Al2O3 with a crystalline Lu overlayer; r²SCAN (remark: a learned potential made the glass); separated-electrode WF: 3.176 eV; W_sep (unrelaxed): 5.304 J m-2